First-principles data

Within r2SCAN, a rhenium dopant on a titanium site in antiferrodistortive strontium titanium oxide (spin magnetic moments of 2 and 3 μB in charge states +1 and 0, respectively) (remark: depends on the cell's size; may include a distortion of the host itself) is found to have a ΔQ (+1/0) of 1.35 amu^½ Å and a ΔR_max between charge states +1 and 0 of 0.06 Å. A gain peak (mostly the antisymmetric deformation of CH3 bonded to N) in the infrared difference spectrum (after less before, reacting groups only, field normal to the surface, 20 cm-1 line width) of the step SiMe3(NMe2) → SiMe3* + NMe2* on clean Cu(111) (in-plane cell area of 0.9 nm²) was studied in r2SCAN+rVV10 (remark: not checked against measurements; the product may have lower forms), where its IR band strength gained per cell, quoted for a single line with the same peak height equals 2.9 km/mol. Within ωB97M-V/SMD//B3LYP-D4, the GeH(OH)₂-SiH₃ + HF₂⁻ + NH₄⁺ reaction (aqueous, Ge-Si cleavage, SiGe cluster model) (explicit solvation by 3 extra waters, 1 molar etchant in preassociated form, associative channel) (remark: this method missed its lab check; ωB97M-V's barriers for Ge and SiGe are far above those from measured etch rates) is found to have a ΔG‡ at 25 °C (maximum rise in G from the reactants or any prior minimum) of 150.6 kJ mol⁻¹ and a log10 of the per-bond transition state theory rate in s⁻¹ at 25 °C with 1 M preformed etchant complex of -13.6. Within HSE06 ΔSCF, an O atom (bonded to 1 H at 0.98 Å, 1 Ga at 1.99 Å and 1 In at 2.20 Å; bonded to the added H; 5.3 Å into the amorphous InGaZn4O7 from the interface) at Al on Zn's site with added H (charge +2; 3.6 Å into the amorphous InGaZn4O7 from the interface) in a stack of amorphous InGaZn₄O₇ with an amorphous HfO₂ overlayer (remark: atoms' shifts narrowly missed their lab check; one small model of the interface) is found to have an O 1s core-level shift relative to the same atom in the defect-free structure of 2.43 eV. The recoil ejection of As from the surface of GaAs(100)-(2×2), ending in As-S pairs (kick along the outward normal to the As atom, which has 2 As-Ga and 1 As-S bonds to the surface and is outermost, 1.28 nm² cell at 0 K) was studied in PBEsol on r2SCAN geometries (remark: not checked against measurements), where its E_removal (neutral As to infinite separation, unrelaxed) equals 5.43 eV. A cobalt dopant on a tin site in rutile stannic oxide (minimum-energy configuration at every charge state) was studied in HSE06 (remark: the supercell may bias an open shell's anisotropy; not checked against measurements), where its lowest principal elastic dipole moment at charge 0 (positive sign: defect expands the lattice) equals -15.9 eV, its second-largest principal component of the elastic dipole tensor for charge state 0 (positive if the defect expands the lattice) equals -14.3 eV and its elastic dipole tensor, max. principal value (q = 0, > 0 for expansion) equals -11.9 eV. gaseous MoCl4(OMe) (name: tetrachloro(methoxo)molybdenum) was studied in G0W0@ωB97X-D3(BJ)//ωB97X-D3(BJ) (remark: not checked against measurements), where its negative of the energy of occupied level 13 relative to vacuum, counted from the highest, degenerate levels grouped equals 14.0 eV, its negative of the energy of occupied level 14 relative to vacuum, counted from the highest, degenerate levels grouped equals 14.4 eV, its negative of the energy of occupied level 15 relative to vacuum, counted from the highest, degenerate levels grouped equals 17.3 eV, its negative of the energy of occupied level 16 relative to vacuum, counted from the highest, degenerate levels grouped equals 17.8 eV, its negative of the energy of occupied level 17 relative to vacuum, counted from the highest, degenerate levels grouped equals 23.8 eV and its negative of the energy of occupied level 18 relative to vacuum, counted from the highest, degenerate levels grouped equals 24.3 eV. Within r2SCAN on HSE06 geometries, a complex of a lutetium dopant on a hafnium site and an interstitial copper atom in monoclinic hafnium dioxide (charge +1, spin 1/2, about C1 symmetry, nucleus: O with 1 Cu at 1.92 Å and 3 Hf at 2.14 to 2.21 Å, 1.92 Å from the atom with the most spin) (remark: in a test radical the isotropic part was over 25% off the all-electron value) is found to have a ¹⁷O isotropic hyperfine coupling constant of -43.7 MHz and an axial component of the ¹⁷O hyperfine tensor, (A∥ − A_iso)/2 of -18.3 MHz. a V_Si defect in the near-interface region of SiO₂-on-Si₀.₇₅Ge₀.₂₅(110) with Si₀.₇₅Ge₀.₂₅ pseudomorphically strained to Si (0.8 Å from interface 2 on the Si₀.₇₅Ge₀.₂₅ side, at a site with 1 O and 3 Si nearest neighbours) was studied in HSE06 (remark: one site in one model; includes a wider rearrangement of the stack; not converged with the cell's size; this method missed its lab check), where its position of the vertical 0 → -1 level above the top of the valence band of Si₀.₇₅Ge₀.₂₅ equals 1.10 eV, its E_rel (q: 0 → -1, after the vertical transition) equals 0.20 eV, its position of the vertical -1 → 0 level above the top of the valence band of Si₀.₇₅Ge₀.₂₅ equals 0.63 eV, its E_rel (q: -1 → 0, after the vertical transition) equals 0.28 eV and its ΔQ (0/-1) equals 4.6 amu^½ Å. Within r2SCAN+rVV10, a free-standing (010) film of 6 cation layers cut from polar orthorhombic (Pca21) ZrO2 (polar axis c, with 1 × (3 O replaced by 2 N) on each face per 27 Å² cell) (remark: not checked against measurements; the bare film is only metastable) is found to have a total energy change from the clean film per replacement of 3 O by 2 N, with NH₃ uptake and H₂O release (exothermic if negative) of 5.029 eV and an ionisation energy minus that of the adsorbate-free film (taken from the bulk valence band edge, mean of both sides) of -1.63 eV. Within RPBE, TaAl₃ (tantalum trialuminide) in I4/mmm (D0₂₂, ideal shear in the (110)[11̄0] system, relaxed (other stresses zero)) (remark: past the first instability in r2SCAN) is found to have a true (Cauchy) shear stress when sheared by 17.5% of 9.62 GPa, a true (Cauchy) shear stress when sheared by 19.2% of 9.56 GPa and a true (Cauchy) shear stress when sheared by 21% of 9.09 GPa. Within r2SCAN on HSE06 geometries, a complex of a lithium dopant on a magnesium site and an oxygen monovacancy in rock-salt magnesia (charge 0, spin 1/2, about C4v symmetry, nucleus: Mg with 5 O at 2.03 to 2.09 Å, with the most spin) (remark: the isotropic part lacks core polarization) is found to have a ²⁵Mg isotropic hyperfine coupling constant of -15.5 MHz and an anisotropic ²⁵Mg hyperfine coupling constant b (A∥ = a + 2b) of -1.86 MHz. Within HSE06+D3(BJ)//r2SCAN+rVV10, SiO₂(101)-supported Mn_4 (α-cristobalite phase, 2.4 –OSiMe3 and 2.4 –OH per nm² of surface) (lowest-energy structure found, unreacted with the surface) (remark: the same calculation in r2SCAN+rVV10 missed its lab check; an atom lies within the surface; may include a change of the surface itself; includes the cost of raising sunken adatoms to the surface; rests on an intact structure that is metastable against reacting with the surface; its magnetic state differs between methods) is found to have an energy gain per atom on clustering of isolated adatoms (positive if clustering is favourable) of 0.38 eV. An O atom (bonded to 4 Zn; 2.75 Å from the defect) at an O vacancy (charge 0; the missing O was bonded to 1 In and 2 Zn; nearest metals Zn at 1.7 Å, In at 1.8 Å, Zn at 2.3 Å, Zn at 3.4 Å and Zn at 3.5 Å) in amorphous indium zinc oxide with an atomic In:Zn ratio of 1:1 was studied in r2SCAN (remark: such values missed their lab check; a learned potential made the glass; the structure isn't a minimum in HSE06), where its ¹⁷O quadrupole coupling C_Q (eQV_zz/h) equals 3.27 MHz and its electric field gradient asymmetry parameter equals 0.53. Within rev-vdW-DF2, an ordered monolayer of the thiol C10H5F17S (R-SH → RS* + ½ H2, R = 1H,1H,2H,2H-perfluorodecyl) on bare (110)-oriented NiAl surface (packing density 2.47 molecules/nm², 2 per supercell) (remark: this kind of calculation missed its lab check) is found to have a ML thickness (top atom of uncoated substrate to top atom of film, leaving out H) of 10.9 Å. an additional C atom in a-Ti₄₂C₁₇N₄₁ (in one cell, at the most stable site, with nearby atoms C 1.32, Ti 2.12, Ti 2.13, Ti 2.14, Ti 2.29 Å away) was studied in r2SCAN (remark: a most stable site has a host atom moved to another place, and a lower one may have been missed; a learned potential made the glass), where its Bader atomic charge q(C) equals -1.25 e, its estimated partial volume per C atom equals 10.5 Å³ and its maximum host-atom displacement d_max (found for nitrogen) equals 2.63 Å. Within RPBE//r2SCAN+rVV10, the ligand transfer O* + TiF4 → O-TiF3* + F*, which hands F to a top Al atom (originally bonded to 3 O) on bare a-Al₂O₃ slab (surface area of 1.11 nm² per cell) (remark: not checked against measurements; one patch of a glass that a learned potential made) is found to have an E_ads of the reactant prior to reaction (more negative = stronger binding) of -1.40 eV. Within r2SCAN on r2SCAN+rVV10 geometries, a free-standing wurtzite (P6_3mc) AlN(0001) slab with 6 cation layers (adsorption of OH⁻ at the positive polar face and H⁺ at the opposite face, each at an areal density of 2 per 33 Å², 2×2 cell) (remark: not checked against measurements; unsure, as the film's gap is nearly or fully closed in r2SCAN+rVV10; includes the effect of the field from its faces' net charge; the bare film is only metastable) is found to have a reaction energy relative to the bare film per pair of charges added to the surfaces, with uptake of H₂O (negative if favorable) of -6.051 eV. Within harmonic transition-state theory on RPBE//rev-vdW-DF2, the reaction CH3OH* → CH3O* + H* on Mo(321) precovered with 2.4 (Cp) per nm² (1.67 nm² cell) (remark: the layer has a lower arrangement that the search missed) is found to have a base-10 logarithm of the per-site reverse rate constant in s⁻¹ at 300 °C and unit coverages of -2.4. a missing oxygen atom near the interface of o-Hf₀.₅Zr₀.₅O₂(100) on a-SiO₂ (0.6 Å into the amorphous SiO2 from interface 1, total charge +2, reaction: H in the O vacancy + H on a nearby anion → the vacancy + H2) was studied in r2SCAN (remark: one path at one site in one model; more than one step, with one saddle converged; the products have a lower arrangement; only H's modes are counted, with one too many at the saddle; not checked against measurements), where its ZPE correction to E_a,fwd with ordinary hydrogen (protium) equals -0.151 eV, its zero-point correction to the forward migration or reaction barrier for ²H equals -0.107 eV, its ZPE(transition state) − ZPE(final state) for hydrogen equals -0.009 eV, its zero-point correction to the reverse barrier with deuterium equals -0.006 eV, its ZPE correction to the reaction energy (H) equals -0.142 eV and its ZPE correction to ΔE_rxn with D in place of H equals -0.100 eV. A zinc dopant on a titanium site in AlTi₂N in P6₃/mmc was studied in PBEsol on r2SCAN geometries (remark: not checked against measurements), where its heat of solution of zinc (references: bulk Zn and bulk Ti) equals 3.02 eV. Within r2SCAN ΔSCF on HSE06 geometries, a Si atom (bonded to 4 O at 1.60 to 1.65 Å; 3.5 Å from the defect's centre; 4.3 Å into the amorphous SiO2 from the other interface) at interstitial H (charge +1; 6.7 Å into the amorphous SiO2 from the interface) in a stack of m-HfO₂(001)/a-SiO₂ heterostructure (remark: atoms' shifts narrowly missed their lab check; one small model of the interface; the frozen core made Si's shifts 12% too large in test molecules) is found to have a Si 2p core-level shift relative to the same atom in the defect-free structure of 0.81 eV. The removal of one surface atom as Nb(g) on N/Nb(110) with 19.6 N atoms nm⁻² adsorbed on the originally clean surface (surface area of 0.92 nm² per cell) was studied in r2SCAN+rVV10 (remark: not checked against measurements; an upper bound), where its E_rem, lowest value among the sites found, any ligands sourced from the surface equals 7.60 eV. Within rev-vdW-DF2 on r2SCAN+rVV10 geometries, the reaction Si-H + NH3 → Si-NH2 + H2 of one molecule with one Si-H bond in silicon-rich hydrogenated amorphous silicon nitride (SiN:H) with 13% H (modelled as Si52N56H16) (at one 1.49 Å bond picked for a low transition state, with the attacked Si bonded to 2 H and 2 N, and the leaving H to 1 Si) (remark: the same calculation in r2SCAN+rVV10 missed its lab check on reaction energies; the glass is a bond-switching model) is found to have an energy of reaction (referenced to the free gas and pristine glass, with the byproduct desorbed to the gas phase, negative when favorable) of -0.66 eV. Vacancy-mediated migration of chromium in Al₃Ni₂ in P3̄m1 (substituting for Ni, as a complex with a vacant Ni site) was studied in r2SCAN, where its q_Bader(Cr) at the transition state equals -0.05 e, its m_Cr at the TS equals 2.78 Bohr magnetons, its relaxation volume ΔV_rel at the transition state equals 7.2 Å³, its d_min(Cr-Al) at the TS equals 2.53 Å and its d_min(Cr-Ni) at the TS equals 2.66 Å. Within r2SCAN+rVV10 on rescaled rev-vdW-DF2 geometries, atomic C on the TiN(100) surface (1.4 × 10¹⁴ C atoms/cm², lowest-energy position) (remark: the same calculation in rev-vdW-DF2 missed its lab check on pure metals; run without spin, though it may be magnetic) is found to have an adsorption energy E_ads of C referenced to CH₄(g) − 2 H₂(g) (negative when exothermic) of 3.53 eV. PtF4 adsorbed on Pt(111) was studied in RPBE//rev-vdW-DF2 (remark: the same calculation in rev-vdW-DF2 missed its lab check on binding energies), where its ΔG of adsorption at 200 °C and a pressure of 10 Pa, harmonic adsorbate model equals -0.18 eV, its ΔG of adsorption at 300 °C and a pressure of 10 Pa, harmonic adsorbate model equals 0.08 eV and its ΔG of adsorption at 400 °C and a pressure of 10 Pa, harmonic adsorbate model equals 0.33 eV. O_i near the SiO₂/Al₀.₂₅Ga₀.₇₅N interfaces (polar faces of Al₀.₂₅Ga₀.₇₅N) (2.4 Å into the Al0.25Ga0.75N from interface 2, the N face, (000-1), of Al0.25Ga0.75N against SiO2, bonded to 2 Al + 2 Ga at charge +2, bonded to 2 Al + 1 Ga at charge -2) was studied in HSE06 (remark: one site in one model; the defect moves or rebonds away from this site), where its total spin magnetic moment (q = +2) equals 2 Bohr magnetons, its length of the shortest bond formed by the O atom, with Al, charge state +2 equals 1.924 Å, its IAO partial charge on O (charge state +2) equals -0.77 e and its peak single-atom spin from Hirshfeld population analysis, on N, in the +2 charge state equals 0.89 Bohr magnetons. Within HSE06 on r2SCAN geometries, an O atom (bonded to 4 In at 2.08 to 2.23 Å) in amorphous indium zinc oxide with an atomic In:Zn ratio of 2:1 (defect-free quenched configuration #4) (remark: such values missed their lab check; a learned potential made the glass) is found to have a ¹⁷O quadrupole coupling C_Q (eQV_zz/h) of 1.66 MHz. SiH₃CH₃* → SiH₂CH₃* + H* on Cl-precovered, Si-terminated TaSi₂(101̄2) (9.2 Cl/nm²) (in-plane cell area 1.53 nm²) was studied in optB88-vdW//rev-vdW-DF2 (remark: the same calculation in rev-vdW-DF2 missed its lab check on clean surfaces' barriers; the layer has a lower arrangement that the search missed; the surface itself rearranges; the layer rearranges into a higher form than its reference, and a lower one may exist; may include a further rebuilding of the surface; the layer is metastable), where its transition-state energy referenced to the vapor-phase reactant equals 0.73 eV and its transition-state destabilization relative to the clean surface, both energies referenced to the gas (positive = less stable) equals 1.32 eV. Within HISS, an antimony dopant on an yttrium site in cubic yttrium(III) oxide in Ia3̄ (Y site with 6 O ligands, mean bond length 2.28 Å, net spin moment 0 μB when the charge is +2 and 1 μB when it is +1) (remark: one charge is never the lowest (negative U); such values missed their lab check) is found to have a photon energy of vertical emission on electron capture at charge +2, if radiative of 0.62 eV and a vertical optical ionization energy, electron to the conduction band, initial charge state +1 of 3.98 eV. An O atom (bonded to 4 In; 2.52 Å from the defect) at an O vacancy holding one H (charge -1; as H on metal; the missing O was bonded to 3 In and 1 Ga; nearest metals In at 2.0 Å, Ga at 2.1 Å, In at 2.2 Å, In at 2.2 Å and Zn at 3.3 Å) in amorphous InGaZnO_x (In/Ga/Zn molar ratio 3/1/2) was studied in r2SCAN (remark: such values missed their lab check; a learned potential made the glass; it may ionize in a larger cell; metals trap two of the electrons, and in HSE06 such forms are almost never as stable as charge +1), where its ¹⁷O quadrupole coupling C_Q (eQV_zz/h) equals 4.57 MHz and its electric field gradient asymmetry parameter equals 0.29.